{"formula": "indium gallium zinc oxide (ZnInGaO4)", "sg": "R3m", "case": "Ti(In), ordered model, charge +1", "xc": "PBEsol", "remark": "its small supercell probably lowers the symmetry", "Ti–O distance to the 3 nearest O neighbors [Å]": 1.95, "k_stretch(Ti–O) for the 3 nearest O atoms [eV/Å²]": 4.5, "Ti–O distance (4th to 5th nearest O atoms) [Å]": 2.07, "Ti–O stretching force constant for the 4th to 5th nearest O atoms [eV/Å²]": 0.5, "interatomic distance r(Ti–O) to the 6th closest O atom [Å]": 2.10, "bond-stretching force constant k between Ti and its 6th closest O atom [eV/Å²]": 0.0}